LDA on r2SCAN+rVV10 geometries predicts that a ferroelectric Pca2_1 Hf0.5Zr0.5O2(001) film sandwiched between Mo(110) electrodes under short-circuit conditions (8 cation planes thick, ordered alloy, bcc Mo strained to fit the film, abrupt single-domain model, polarization counted from cubic fluorite, with 1/2 O removed for each outermost cation at its top interface, at the top electrode) (remark: the same calculation in r2SCAN+rVV10 missed its lab check; includes any change in the interface's bonding) has an n-type SBH difference between polarization states (away from minus toward the electrode) of 0.45 eV.

TASK on r2SCAN+rVV10 geometries predicts that a T-phase (P4mm) PbZr0.5Ti0.5O3 (001) layer between two grounded Pt (001) contacts (17 cation planes thick, ending in PbO, ordered alloy, fcc Pt strained to fit the film, abrupt single-domain model) (remark: the same calculation in r2SCAN+rVV10 missed its lab check; includes any change in the interface's bonding) has an n-type SBH difference between polarization states (away from minus toward the electrode) of 0.55 eV.

r2SCAN+rVV10 predicts that a wurtzite AlN(0001) thin-film capacitor with its top and bottom Au(111) electrodes shorted together (single-domain film of 8 cation layers, abrupt interfaces, fcc-Au coherently strained to the film) (remark: this method missed its lab check; the electrode is strained by up to 6.6%; includes any change in the interface's bonding) has an n-type SBH difference between polarization states (away from minus toward the electrode) of 1.10 eV, a change in electron barrier height on polarisation reversal (away from the electrode minus towards it, rescaled to a thick film) of 1.15 eV and an effective screening length λ_eff of 0.038 Å.

r2SCAN+rVV10 predicts that a shorted capacitor of wurtzite Al0.67Sc0.33N (0001) between B-ended TiB2(0001) electrodes (8 cation planes thick, ordered alloy with zigzag chains of the rarer cation, AlB2-type TiB2 strained to fit the film, abrupt single-domain model) (remark: this method missed its lab check; the electrode is strained by up to 6.8%; an electrode reconstructed; includes any change in the interface's bonding) has an n-type SBH difference between polarization states (away from minus toward the electrode) of -1.44 eV, a change in electron barrier height on polarisation reversal (away from the electrode minus towards it, rescaled to a thick film) of -1.29 eV and an effective screening length λ_eff of -0.054 Å.

LDA on r2SCAN+rVV10 geometries gives a wurtzite Al0.67Sc0.33N(0001) thin-film capacitor with its top and bottom Al(111) electrodes shorted together (8 cation planes thick, ordered alloy with zigzag chains of the rarer cation, fcc Al strained to fit the film, abrupt single-domain model, with 1/3 N added for each outermost cation at its top interface, at the bottom electrode) (remark: the same calculation in r2SCAN+rVV10 missed its lab check; an electrode reconstructed; includes any change in the interface's bonding) an n-type SBH difference between polarization states (away from minus toward the electrode) of -0.21 eV.

TASK on r2SCAN+rVV10 geometries predicts that a short-circuited capacitor of tetragonal P4mm BaTiO3(001) with TiC(001) electrodes (17 cation planes thick, ending in BaO, rock-salt TiC strained to fit the film, abrupt single-domain model) (remark: the same calculation in r2SCAN+rVV10 missed its lab check; the electrode is strained by up to 8.2%; carriers spilled into the film in r2SCAN+rVV10, so barriers and fields reflect a pinned band edge, not the interface; includes any change in the interface's bonding) has an n-type SBH difference between polarization states (away from minus toward the electrode) of -0.32 eV.

LDA on r2SCAN+rVV10 geometries gives a Hf0.5Zr0.5O2(001) thin-film capacitor (polar Pca21 phase, SrO-terminated SrVO3(001) electrodes, short-circuited) (8 cation planes thick, ordered alloy, cubic perovskite SrVO3 strained to fit the film, abrupt single-domain model, polarization counted from cubic fluorite) (remark: the same calculation in r2SCAN+rVV10 missed its lab check; the electrode is strained by up to 6.8%; sensitive to spin; includes any change in the interface's bonding) an n-type SBH difference between polarization states (away from minus toward the electrode) of -0.34 eV.

PBEsol with a finer k-mesh on r2SCAN+rVV10 geometries predicts that a short-circuited CoSi2(111)/Al0.75Y0.25N(0001)/CoSi2(111) capacitor with a wurtzite film and Si-terminated electrodes (8 cation planes thick, ordered alloy with zigzag chains of the rarer cation, fluorite-type CoSi2 strained to fit the film, abrupt single-domain model) (remark: the same calculation in r2SCAN+rVV10 missed its lab check; an electrode reconstructed; includes any change in the interface's bonding) has an n-type SBH difference between polarization states (away from minus toward the electrode) of -0.46 eV.